First-principles data

According to DFT-r2SCAN, InAlO2 (R-3m) has a volume of 11.7 Å³/atom.
According to DFT-r2SCAN, a Li₂Ca₂Cu₃Zn₁₂(0001) slab (R-3m, rhombohedral) has a surface energy of 1.10 J/m2.
At the r2SCAN+rVV10 level, CdGeSe₃ (C222₁, orthorhombic) shows a density of 5.07 g/cm³, an energy above competing phases of 14 meV/atom and a cohesive energy of 3.16 eV/atom.
At the r2SCAN+rVV10 level, Zr₂Nb₄In (I4/mmm, tetragonal) shows a calculated band gap of 0.00 eV.
According to DFT-PBEsol, DyCu₄Ag (F-43m, cubic) (remark: 4f levels left out) has a calculated band gap of 0.00 eV.
According to DFT-r2SCAN, ordered AuCd₀.₇₅Zn₀.₂₅ (Pmma, orthorhombic) has a net moment of 0.00 μB/atom.
According to r2SCAN+rVV10, CsY₇Bi₂Te₆ (R-3m, rhombohedral) has a density of 6.33 g/cm³, an energy above competing phases of 22 meV/atom, a cohesive energy of 4.68 eV/atom and a states at Fermi level of 0.32 per eV per atom.
According to r2SCAN+rVV10, ScSbS₃ (R3m, rhombohedral) has a net moment of 0.00 μB/atom.
According to DFT-r2SCAN, MgCd₂ZnO₄ (Imma, orthorhombic) has a density of 6.98 g/cm³, an energy above competing phases of 77 meV/atom and a cohesive energy of 3.79 eV/atom.
At the DFT-HSE06 level, Sr₂Ca₄SnGeS₈ (Cm, monoclinic) shows a calculated band gap of 1.51 eV.
At the HSEsol level, Tl₂Hg₄AlBr₄Cl₅ (P1, triclinic) (remark: without LO-TO splitting) shows a top optical phonon of 508 cm-1.
At the DFT-r2SCAN level, Tl₃PO₄ (P6₃, hexagonal) shows a density of 7.34 g/cm³, an energy above competing phases of -190 meV/atom and a cohesive energy of 4.31 eV/atom.
At the DFT-r2SCAN level, Mg₅SiSb (P4/mmm, tetragonal) shows a volume of 22.3 Å³/atom.
At the DFT-r2SCAN level, Hf₂BeB₃ (P6/mmm, hexagonal) shows a shear modulus of 220 GPa and a Young's modulus of 495 GPa.
At the DFT-HSE06 level, In₂SiTe (I-42d, tetragonal) shows a calculated band gap of 1.03 eV.
At the DFT-HSE06 level, ordered Hf₀.₈₇₅Ti₀.₁₂₅O₂ (P1, triclinic) shows a net moment of 0.00 μB/atom.
According to r2SCAN, with independent particles, SrFe₂Al₄Si₂ (P4/mmm, tetragonal) has a film's extinction coefficient k at 365 nm of 2.40 and a film's refractive index n at 365 nm of 2.66.
According to r2SCAN+U, Zn₃Mn₅O₈ (R-3m, rhombohedral) has a bulk modulus of 172 GPa.
At the a photodiode's simulation (drift-diffusion, with HSE06's gap and carriers and r2SCAN+rVV10's spectrum) level, InTe (R3m, rhombohedral) (wavelength: 940, thickness: 600, diameter: 5, bias: 1.2, gap: HSE06, bands: hse06) shows a photodiode bandwidth of 43.31 GHz, a quantum efficiency at 940 nm of 49 %, a bandwidth-efficiency product of 21.06 GHz and a saturation current density of 13106.6 A/cm².
According to r2SCAN+U, Cu₂MoO₄ (I4₁/a, tetragonal) has a calculated least direct gap of 2.44 eV and a calculated band gap with spin-orbit coupling of 2.33 eV.
According to DFT-HSE06, garnet-type Li₃Sm₃Te₂O₁₂ (remark: 4f levels left out) has a calculated band gap of 5.46 eV.
According to r2SCANh, Ti₂VO₆ (P4₂/m, tetragonal) has an energy of formation of -3.13 eV/atom.
At the r2SCAN+rVV10 level, ScB (R-3m) shows a shear modulus of 85 GPa and a Young's modulus of 206 GPa.
At the DFT-r2SCAN level, Ba₃Pd₂ (P-3m1, trigonal) shows an energy of formation of -0.47 eV/atom.
According to DFT-r2SCAN, LaNiO2 (P4/mmm) has a mean absorption of a small sphere in water from 400 to 700 nm of 9.8 μm² per μm³.
According to phonons at Γ and the response to a field (r2SCAN+rVV10), ordered Mg₀.₅Cd₀.₅Sb₂ (F222, orthorhombic) (temperature: 600, bands: hse06, carriers: electrons, doping: 19) has a static permittivity, as AMSET was given it of 20.3 and a polar phonon's effective energy of 13 meV.
At the DFT-PBEsol level, Ca4ZrIr (P4/nmm) shows a density of 3.74 g/cm³, an energy above competing phases of 30 meV/atom and a states at Fermi level of 1.39 per eV per atom.
According to DFT-r2SCAN, Rb2Co2PtTe6 (P-31m) (temperature: 300) has a lattice thermal conductivity in its best direction at 300 K by the Boltzmann equation in r2SCAN of 2.32 W/(m K), a mean lattice thermal conductivity with one isotope of each element at 300 K by the Boltzmann equation in r2SCAN of 1.78 W/(m K), a share of the heat-carrying phonons' scattering that is by four-phonon collisions at 300 K by the Boltzmann equation in r2SCAN of 10.0 %, a free path beyond which half of the heat is carried at 300 K by the Boltzmann equation in r2SCAN of 24.2 nm, a lattice thermal conductivity along a at 300 K by the Boltzmann equation in r2SCAN of 2.32 W/(m K) and a lattice thermal conductivity along b at 300 K by the Boltzmann equation in r2SCAN of 2.32 W/(m K).
At the isotropic Eliashberg theory in r2SCAN level, Li2PdCuH6 (Fm-3m) (spin-orbit: if heavy) shows a superconducting temperature by isotropic Eliashberg theory in r2SCAN, with any correction for spin-orbit coupling of 25.2 K.
According to DFT-r2SCAN, Cs₃Ti₂S₂Br₇ (Cmcm, orthorhombic) has a net moment of 0.00 μB/atom.
According to r2SCAN+rVV10, Si₈BC₈P (P3m1, trigonal) has a lattice thermal conductivity along a at 300 K by the Boltzmann equation in r2SCAN of 377.58 W/(m K), a lattice thermal conductivity along b at 300 K by the Boltzmann equation in r2SCAN of 377.58 W/(m K), a lattice thermal conductivity along c at 300 K by the Boltzmann equation in r2SCAN of 243.50 W/(m K), a free path beyond which half of the heat is carried at 300 K by the Boltzmann equation in r2SCAN of 555.5 nm, a mean lattice thermal conductivity with one isotope of each element at 300 K by the Boltzmann equation in r2SCAN of 373.82 W/(m K) and a share of the heat-carrying phonons' scattering that is by four-phonon collisions at 300 K by the Boltzmann equation in r2SCAN of 1.2 %.
At the DFT-HSE06 level, BaThP₂ (R-3m, rhombohedral) shows a calculated least direct gap of 1.03 eV.